Computed values

## a-InGaZnO4 (low density, 5.24 g/cc), O atom (neighbours Ga at 1.90 Å (which has 4 O), Zn at 1.96 Å (4 O), Zn at 2.08 Å (3 O), In at 2.23 Å (5 O); 2.67 Å from the defect) at interstitial H (charge -1; as H on metal; nearest metals Zn at 1.6 Å, Zn at 1.7 Å, Ga at 3.0 Å, In at 3.1 Å and Zn at 3.1 Å)
LAK on r2SCAN geometries results
remark: such values missed their lab check; a learned potential made the glass; usually not the lowest form at this charge; includes a lasting rearrangement of the glass
¹⁷O quadrupolar coupling constant C_Q: 2.33 MHz
EFG tensor asymmetry: 0.66

## amorphous In2O3, O atom (bonded to 4 In at 2.16 to 2.35 Å), defect-free, quenched sample 1
LAK on r2SCAN geometries results
remark: such values missed their lab check; a learned potential made the glass
¹⁷O quadrupolar coupling constant C_Q: 1.19 MHz

## amorphous mixed oxide of indium, gallium and zinc in the atomic proportions 1:3:6, O atom (bonded to 1 Ga and 2 Zn; to 2 Ga and 2 Zn without the defect; 3.11 Å from the defect) at interstitial H (charge -1; as a hydroxyl; nearest metals Ga at 2.4 Å, Zn at 2.5 Å, Zn at 2.6 Å, Zn at 2.7 Å and Ga at 2.9 Å)
LAK on r2SCAN geometries results
remark: such values missed their lab check; a learned potential made the glass; metals trap two of the electrons, and in HSE06 such forms are almost never as stable as charge +1; includes a lasting rearrangement of the glass
¹⁷O quadrupolar coupling constant C_Q: 5.21 MHz

## amorphous mixed oxide of indium, gallium and zinc in the atomic proportions 2:1:2, O atom (bonded to 1 Ga and 3 Zn; 3.85 Å from the defect) at an O vacancy holding one H (charge -1; as H on metal; the missing O was bonded to 1 In, 1 Ga and 1 Zn; nearest metals Ga at 1.8 Å, Zn at 2.0 Å, In at 2.5 Å, Zn at 3.0 Å and Zn at 3.3 Å)
r2SCAN results
remark: such values missed their lab check; a learned potential made the glass; it may ionize in a larger cell; metals trap two of the electrons, and in HSE06 such forms are almost never as stable as charge +1; includes a lasting rearrangement of the glass
¹⁷O quadrupolar coupling constant C_Q: 2.78 MHz
EFG tensor asymmetry: 0.70

## amorphous mixed oxide of indium, gallium and zinc in the atomic proportions 10:1:1, O atom (bonded to 4 In; 2.99 Å from the defect) (the higher in coupling of 2 such) at interstitial H (charge -1; as H on metal; nearest metals In at 1.8 Å, In at 2.1 Å, Ga at 2.9 Å, In at 3.6 Å and In at 3.7 Å)
r2SCAN results
remark: such values missed their lab check; a learned potential made the glass; usually not the lowest form at this charge
¹⁷O quadrupolar coupling constant C_Q: 1.67 MHz
EFG tensor asymmetry: 0.58

## amorphous mixed oxide of indium, gallium and zinc in the atomic proportions 1:2:1, O atom (bonded to 1 Ga and 3 Zn at 1.86 to 2.14 Å), non-defective cell, melt-quench realization 1
HSE06 on r2SCAN geometries results
remark: such values missed their lab check; a learned potential made the glass
¹⁷O quadrupolar coupling constant C_Q: -2.55 MHz

## amorphous In-Ga mixed oxide with a molar In-to-Ga ratio of 2:1, O atom (bonded to 2 In and 1 Ga; 3.44 Å from the defect) at an O vacancy (charge 0; the missing O was bonded to 1 In and 2 Ga; nearest metals In at 1.7 Å, Ga at 1.8 Å, Ga at 2.5 Å, Ga at 3.3 Å and In at 3.4 Å)
r2SCAN results
remark: such values missed their lab check; a learned potential made the glass; includes a lasting rearrangement of the glass
¹⁷O quadrupolar coupling constant C_Q: 4.54 MHz
EFG tensor asymmetry: 0.34

## amorphous In-Ga mixed oxide with a molar In-to-Ga ratio of 1:5, O atom (bonded to 3 Ga; 3.17 Å from the defect) at interstitial H (charge +1; as a hydroxyl; nearest metals In at 2.4 Å, Ga at 2.5 Å, In at 2.6 Å, Ga at 3.0 Å and Ga at 3.4 Å)
HSE06 on r2SCAN geometries results
remark: such values missed their lab check; a learned potential made the glass
¹⁷O quadrupolar coupling constant C_Q: 6.30 MHz

## amorphous mixed oxide of indium, gallium and zinc in the atomic proportions 1:1:2, O atom (bonded to 2 In and 2 Zn; 2.77 Å from the defect) at interstitial H (charge +1; as a hydroxyl; nearest metals Zn at 2.5 Å, Zn at 2.6 Å, Zn at 2.6 Å, Zn at 2.9 Å and Zn at 3.0 Å)
LAK on r2SCAN geometries results
remark: such values missed their lab check; a learned potential made the glass; includes a lasting rearrangement of the glass
¹⁷O quadrupolar coupling constant C_Q: -3.06 MHz

## amorphous mixed oxide of indium, gallium and zinc in the atomic proportions 5:1:6, O atom (bonded to 1 In and 3 Zn at 1.93 to 2.20 Å), non-defective cell, melt-quench realization 2
HSE06 on r2SCAN geometries results
remark: such values missed their lab check; a learned potential made the glass
¹⁷O quadrupolar coupling constant C_Q: -2.43 MHz

## amorphous Ga2O3, O atom (bonded to 3 Ga; 2.88 Å from the defect) at interstitial H (charge -1; as H on metal; nearest metals Ga at 1.5 Å, Ga at 3.0 Å, Ga at 3.1 Å, Ga at 3.1 Å and Ga at 3.2 Å)
HSE06 on r2SCAN geometries results
remark: such values missed their lab check; a learned potential made the glass; usually not the lowest form at this charge
¹⁷O quadrupolar coupling constant C_Q: 6.80 MHz

## amorphous mixed oxide of indium, gallium and zinc in the atomic proportions 1:1:4, O atom (bonded to 1 In and 3 Zn; 3.00 Å from the defect) at interstitial H (charge -1; as H on metal; nearest metals Zn at 1.7 Å, In at 1.8 Å, Zn at 2.6 Å, Ga at 3.2 Å and Zn at 3.2 Å)
HSE06 on r2SCAN geometries results
remark: such values missed their lab check; a learned potential made the glass; usually not the lowest form at this charge
¹⁷O quadrupolar coupling constant C_Q: 1.18 MHz